DFT results

HSE06+D3(BJ) predicts that near-interface V_O, amorphous HfO2 on 1L MoS2 (5.0 Å into the amorphous HfO2 from interface 2, at a site bonded to 3 Hf) (remark: one site in one model; this method missed its lab check) has an isotropic hyperfine coupling constant A_iso of the 177Hf nucleus with the most spin density, charge state +1 of 182.2 MHz.
HSE06 predicts that defect complex V_O + 2 H near the heterointerface of an amorphous HfO2 film on amorphous SiO2 (2.0 Å into the amorphous HfO2 from interface 1) (remark: one site in one model; this method missed its lab check) has an isotropic hyperfine coupling constant A_iso of the 177Hf nucleus with the most spin density, charge state +1 of 214.6 MHz.
HSE06 predicts that an O vacancy near the interface of HfO2 on SiO2 on Si(001) (0.4 Å into the amorphous SiO2 from interface 3, the second interface of SiO2 with HfO2, at a site bonded to 2 Hf + 1 Si) (remark: one site in one model; this method missed its lab check) has an isotropic hyperfine coupling constant A_iso of the 177Hf nucleus with the most spin density, charge state +1 of 245.4 MHz.